Cs$_3$TlCo$_2$Br$_8$ (P$\bar{3}$m1, no. 164) was studied in r²SCAN+U+rVV10, where its ΔE to next VB (same spin) equals 0.19 eV.
Within r²SCAN+U, Ce2TeF4 (R-3m) is found to have a ΔE to next VB (same spin) of 0.03 eV.